Computed values

Within WC, Al2CoNi2Ti in P3m1, trigonal ((0001) biaxial strain, ε = +2%) is found to have a density of states within about 0.2 eV of the Fermi energy of 0.813 states/eV per atom, a strain energy per atom of 10.95 meV per atom and a mean biaxial stress (tension positive) of 7.241 GPa.
Al4TaTi in Imma, orthorhombic (uniaxial strain ∥ [010]: +3%) was studied in DFT (PBEsol), where its average volume per atom equals 15.9 Å³ per atom.
B2CGePb in Ima2, orthorhombic (at 12 GPa) was studied in DFT (PBEsol), where its average volume per atom equals 13.7 Å³ per atom.
CoNi2Ru2Si10 in R3m, rhombohedral (at 12 GPa) was studied in DFT (LDA), where its density of states within about 0.4 eV of the Fermi energy equals 0.311 states/eV per atom.
Ge2O6SnTi in P4/mmm, tetragonal was studied in SevenNet-l3i5 (machine-learned potential), where its formation enthalpy equals -1.44 eV atom⁻¹.
AlBaSn in P-6m2, hexagonal was studied in vdW-DF2, where its formation enthalpy equals -0.55 eV atom⁻¹.
ordered Cs0.5Li0.5CuCl3 in I-4m2, tetragonal (at 1.5 GPa) was studied in DFT (PBEsol), where its unit cell dimension a equals 6.671 Å, its cell parameter along the c axis equals 9.674 Å, its density equals 3.700 g/cm³, its avg. NN distance rNN equals 2.474 Å and its mean distance between the Cu site and its first-shell neighbors equals 2.259 Å.
zincblende AlP (uniaxial strain ∥ [110]: -3%) was studied in PET-OMat-S (machine-learned potential), where its strain energy per atom equals 7.838 meV per atom and its uniaxial stress (tension positive) equals -3.992 GPa.
Within DFT (PBE), Cu2InAlO4 in C2/m (+1% uniaxial strain along [100], other dimensions held) (remark: doubtful) is found to have a harmonic mean of the directional hole effective masses of 3.091 m₀.
C3Nb2Ta in P-3m1, trigonal was studied in PET-OMAD-S (machine-learned potential), where its formation enthalpy equals -0.65 eV atom⁻¹.
Fe6HgO8 in Fm-3m, cubic was studied in PBE+U, where its largest local spin magnetic moment μ_spin equals 3.620 μ_B.
N5Nb2V2Zr in Imm2, orthorhombic was studied in DFT (PBEsol), where its calculated band gap equals 0.00 eV.